First-principles data

crystal & case & functional & result \\
\hline
[MoOF$_{4}$(H$_{2}$O)] in water & octahedral, singlet & B3LYP-D4/C-PCM with 12 explicit outer waters & mean length of the Mo–F bonds 1.876 Å; Mo–oxo bond length (avg.) 1.665 Å; mean Mo–O(water) bond distance 2.218 Å; number of hydrogen bonds accepted from the solute by outer-shell water molecules 2; number of hydrogen bonds donated to the solute by outer-shell water molecules 3 \\
monoanion [MoF$_{5}$(H$_{2}$O)]⁻ in water solution & octahedral, triplet & B3LYP-D4/C-PCM with 12 explicit outer waters & mean length of the Mo–F bonds 1.957 Å; mean Mo–O(water) bond distance 2.121 Å; number of hydrogen bonds accepted from the solute by outer-shell water molecules 2; number of hydrogen bonds donated to the solute by outer-shell water molecules 5 \\